When AgMgInF6 in P42nm is calculated with DFT-r2SCAN, the wavenumber of the most intense Raman band is 521 cm⁻¹, the area percentage of the strongest Raman peak is 43, the Raman efficiency dS/dΩ of the most intense line is 30 ×10⁻⁹ per cm per sr, the sum of the scattering efficiencies of all Raman lines is 69 ×10⁻⁹ per cm per sr and the average electronic dielectric constant is 2.34.
We ran DFT-r2SCAN on Ag2CdZn3Ga2S8 in P1 and found that its wavenumber of the most intense Raman band is 255 cm⁻¹, its area percentage of the strongest Raman peak is 14, its Raman efficiency dS/dΩ of the most intense line is 180 ×10⁻⁹ per cm per sr, its sum of the scattering efficiencies of all Raman lines is 1200 ×10⁻⁹ per cm per sr and its average electronic dielectric constant is 5.74.
We ran DFT-r2SCAN on ZnNi(CN)4 in P42/mcm and found that its wavenumber of the most intense Raman band is 2274 cm⁻¹, its area percentage of the strongest Raman peak is 41, its Raman efficiency dS/dΩ of the most intense line is 280 ×10⁻⁹ per cm per sr, its sum of the scattering efficiencies of all Raman lines is 690 ×10⁻⁹ per cm per sr and its average electronic dielectric constant is 2.68.
We ran DFT-r2SCAN on BaSrTi2N4 in P4mm and found that its wavenumber of the most intense Raman band is 808 cm⁻¹, its area percentage of the strongest Raman peak is 28, its Raman efficiency dS/dΩ of the most intense line is 1700 ×10⁻⁹ per cm per sr, its sum of the scattering efficiencies of all Raman lines is 6000 ×10⁻⁹ per cm per sr and its average electronic dielectric constant is 7.47.
We ran DFT-r2SCAN on AgInW2O8 in P2/c and found that its wavenumber of the most intense Raman band is 947 cm⁻¹, its area percentage of the strongest Raman peak is 42, its Raman efficiency dS/dΩ of the most intense line is 2400 ×10⁻⁹ per cm per sr, its sum of the scattering efficiencies of all Raman lines is 5700 ×10⁻⁹ per cm per sr and its average electronic dielectric constant is 4.98.
When Zn3ScGaO6 in R3m is calculated with DFT-r2SCAN, the wavenumber of the most intense Raman band is 379 cm⁻¹, the area percentage of the strongest Raman peak is 45, the Raman efficiency dS/dΩ of the most intense line is 59 ×10⁻⁹ per cm per sr, the sum of the scattering efficiencies of all Raman lines is 130 ×10⁻⁹ per cm per sr and the average electronic dielectric constant is 4.05.
When Ba2CaBi2 in Cmc21 is calculated with r²SCAN+rVV10 and r²SCAN, the wavenumber of the most intense Raman band is 78 cm⁻¹, the area percentage of the strongest Raman peak is 16, the Raman efficiency dS/dΩ of the most intense line is 890 ×10⁻⁹ per cm per sr, the sum of the scattering efficiencies of all Raman lines is 5700 ×10⁻⁹ per cm per sr and the average electronic dielectric constant is 8.47.
When alpha-HIO3 is calculated with r²SCAN+rVV10 and r²SCAN, the wavenumber of the most intense Raman band is 758 cm⁻¹, the area percentage of the strongest Raman peak is 21, the Raman efficiency dS/dΩ of the most intense line is 1200 ×10⁻⁹ per cm per sr, the sum of the scattering efficiencies of all Raman lines is 5700 ×10⁻⁹ per cm per sr and the average electronic dielectric constant is 4.08.
When Cu4TiSe4 in I-42m is calculated with DFT-r2SCAN, the wavenumber of the most intense Raman band is 244 cm⁻¹, the area percentage of the strongest Raman peak is 47, the Raman efficiency dS/dΩ of the most intense line is 12000 ×10⁻⁹ per cm per sr, the sum of the scattering efficiencies of all Raman lines is 24000 ×10⁻⁹ per cm per sr and the average electronic dielectric constant is 9.78.
When Bi4V2O11 in Cm is calculated with DFT-r2SCAN, the wavenumber of the most intense Raman band is 54 cm⁻¹, the area percentage of the strongest Raman peak is 15, the Raman efficiency dS/dΩ of the most intense line is 560 ×10⁻⁹ per cm per sr, the sum of the scattering efficiencies of all Raman lines is 3700 ×10⁻⁹ per cm per sr and the average electronic dielectric constant is 5.53.
We ran r²SCAN+rVV10 and r²SCAN on SeO2 in Cc and found that its wavenumber of the most intense Raman band is 124 cm⁻¹, its area percentage of the strongest Raman peak is 14, its Raman efficiency dS/dΩ of the most intense line is 330 ×10⁻⁹ per cm per sr, its sum of the scattering efficiencies of all Raman lines is 2400 ×10⁻⁹ per cm per sr and its average electronic dielectric constant is 3.51.
When zinc-blende GaN in F-43m is calculated with DFT-r2SCAN, the wavenumber of the most intense Raman band is 546 cm⁻¹, the area percentage of the strongest Raman peak is 100, the Raman efficiency dS/dΩ of the most intense line is 86 ×10⁻⁹ per cm per sr, the sum of the scattering efficiencies of all Raman lines is 86 ×10⁻⁹ per cm per sr and the average electronic dielectric constant is 5.50. In experiments on it, the electronic permittivity is 5.35 (zinc blende, single crystal, 300 K).
When orthorhombic-I HfO2 in Pbca is calculated with DFT-r2SCAN, the wavenumber of the most intense Raman band is 363 cm⁻¹, the area percentage of the strongest Raman peak is 22, the Raman efficiency dS/dΩ of the most intense line is 110 ×10⁻⁹ per cm per sr, the sum of the scattering efficiencies of all Raman lines is 510 ×10⁻⁹ per cm per sr and the average electronic dielectric constant is 4.73. As measured, HfO2 (phase not stated) has an electronic permittivity of 4 (from refractive index squared).
When BaP in P-62m is calculated with r²SCAN+rVV10 and r²SCAN, the wavenumber of the most intense Raman band is 73 cm⁻¹, the area percentage of the strongest Raman peak is 32, the Raman efficiency dS/dΩ of the most intense line is 2600 ×10⁻⁹ per cm per sr, the sum of the scattering efficiencies of all Raman lines is 8000 ×10⁻⁹ per cm per sr and the average electronic dielectric constant is 7.14.
We ran r²SCAN+rVV10 and r²SCAN on lecontite (NH4NaSO4·2H2O) and found that its wavenumber of the most intense Raman band is 977 cm⁻¹, its area percentage of the strongest Raman peak is 14, its Raman efficiency dS/dΩ of the most intense line is 37 ×10⁻⁹ per cm per sr, its sum of the scattering efficiencies of all Raman lines is 270 ×10⁻⁹ per cm per sr and its average electronic dielectric constant is 2.16.
We ran DFT-r2SCAN on B8O in Cm and found that its wavenumber of the most intense Raman band is 1172 cm⁻¹, its area percentage of the strongest Raman peak is 18, its Raman efficiency dS/dΩ of the most intense line is 170 ×10⁻⁹ per cm per sr, its sum of the scattering efficiencies of all Raman lines is 950 ×10⁻⁹ per cm per sr and its average electronic dielectric constant is 6.35.
When SiC in P63mc is calculated with DFT-r2SCAN, the wavenumber of the most intense Raman band is 789 cm⁻¹, the area percentage of the strongest Raman peak is 34, the Raman efficiency dS/dΩ of the most intense line is 52 ×10⁻⁹ per cm per sr, the sum of the scattering efficiencies of all Raman lines is 150 ×10⁻⁹ per cm per sr and the average electronic dielectric constant is 6.61. Experiment gives SiC (phase not stated) an electronic permittivity of 6.7 (table mostly at 300 K).
We ran r²SCAN+rVV10 and r²SCAN on Cd2ZnSe2S in Cmc21 and found that its wavenumber of the most intense Raman band is 144 cm⁻¹, its area percentage of the strongest Raman peak is 31, its Raman efficiency dS/dΩ of the most intense line is 140 ×10⁻⁹ per cm per sr, its sum of the scattering efficiencies of all Raman lines is 450 ×10⁻⁹ per cm per sr and its average electronic dielectric constant is 6.06.
When W3MoTe2Se6 in P-6m2 is calculated with r²SCAN+rVV10 and r²SCAN, the wavenumber of the most intense Raman band is 177 cm⁻¹, the area percentage of the strongest Raman peak is 70, the Raman efficiency dS/dΩ of the most intense line is 7900 ×10⁻⁹ per cm per sr, the sum of the scattering efficiencies of all Raman lines is 11000 ×10⁻⁹ per cm per sr and the average electronic dielectric constant is 13.02.
We ran DFT-r2SCAN on BaBi6O4(PO4)4 in P-1 and found that its wavenumber of the most intense Raman band is 170 cm⁻¹, its area percentage of the strongest Raman peak is 9, its Raman efficiency dS/dΩ of the most intense line is 83 ×10⁻⁹ per cm per sr, its sum of the scattering efficiencies of all Raman lines is 910 ×10⁻⁹ per cm per sr and its average electronic dielectric constant is 4.15.
When Mg2InNbN4 in Pmn21 is calculated with DFT-r2SCAN, the wavenumber of the most intense Raman band is 550 cm⁻¹, the area percentage of the strongest Raman peak is 24, the Raman efficiency dS/dΩ of the most intense line is 220 ×10⁻⁹ per cm per sr, the sum of the scattering efficiencies of all Raman lines is 940 ×10⁻⁹ per cm per sr and the average electronic dielectric constant is 5.45.
When Fe2VSi in Fm-3m is calculated with DFT-r2SCAN, the wavenumber of the most intense Raman band is 284 cm⁻¹.
We ran DFT-r2SCAN on SrZnF4 in I41/a and found that its wavenumber of the most intense Raman band is 479 cm⁻¹, its area percentage of the strongest Raman peak is 27, its Raman efficiency dS/dΩ of the most intense line is 11 ×10⁻⁹ per cm per sr, its sum of the scattering efficiencies of all Raman lines is 41 ×10⁻⁹ per cm per sr and its average electronic dielectric constant is 2.22.
We ran DFT-r2SCAN on BeO in P63/m and found that its wavenumber of the most intense Raman band is 467 cm⁻¹, its area percentage of the strongest Raman peak is 33, its Raman efficiency dS/dΩ of the most intense line is 6.4 ×10⁻⁹ per cm per sr, its sum of the scattering efficiencies of all Raman lines is 20 ×10⁻⁹ per cm per sr and its average electronic dielectric constant is 2.64. When BeO (wurtzite, P63mc) is measured, the electronic permittivity is 2.95.